Task: estimate the LDA on r2SCAN+rVV10 geometries result for a vacuum-separated Hf0.5Zr0.5O2 (001) slab containing 6 cation planes and constructed from the non-centrosymmetric orthorhombic structure (space group Pca2_1) (polar axis c, Hf and Zr in alternate planes, at +3% biaxial strain, bare, faces named by its polarization as cut) (remark: not checked against measurements; the film left that phase as it relaxed, and what it became depends on the search).
Answer: (E_slab − N·E_bulk)/(2A), with E_bulk at the same strain as the slab 1.393 J m⁻², ΔE vs. unstrained bulk m-phase (P21/c) 576.7 meV per cation and E_vac at the face with positive polarisation charge referenced to E_vac at the face with negative polarisation charge 0.00 eV

Q: What does PBEsol on r2SCAN+rVV10 geometries give for a free-standing (111) film of 2 cation layers cut from polar orthorhombic (Pca21) HfO2 (polar axis c, in-plane lattice relaxed, with areas as cut, bare, faces named by its polarization as cut) (remark: not checked against measurements; the film left that phase as it relaxed, and what it became depends on the search)?
A: The slab energy in excess of the bulk crystal divided by the total area of both surfaces is 0.887 J m⁻², the energy measured from that of the bulk P21/c monoclinic structure is 681.5 meV per cation and the E_vac at the face with positive polarisation charge referenced to E_vac at the face with negative polarisation charge is 0.00 eV.

Task: estimate the r2SCAN+rVV10 result for a vacuum-separated ZrO2 (011) slab containing 8 cation planes and constructed from the non-centrosymmetric orthorhombic structure (space group Pca2_1) (c-axis polarization, per 38 Å² cell: 2 extra F⁻ on the positive side, 2 F in place of O on the negative side) (remark: not checked against measurements; includes the effect of the field from its faces' net charge; it may have no barrier to the lower form; only metastable).
Answer: slab excess energy over the bulk crystal and isolated HF and H2O at 0 K, divided by the combined area of both faces 0.747 J m⁻², excess energy over the bulk monoclinic (P21/c) polymorph and free HF and H2O molecules at 0 K 255.3 meV per cation and E − E_min (E_min: lowest energy found for this film) 8 meV per cation